r2SCAN+rVV10 predicts that Sn6Se5S (C2/m) has a barycentre of the filled part of the S 3p band referenced to the Fermi energy of -3.86 eV. r2SCAN predicts that ordered Hf₁.₅Ti₀.₅CSe (P3m1, #156) has a barycentre of the filled part of the Se 4p band referenced to the Fermi energy of -4.93 eV.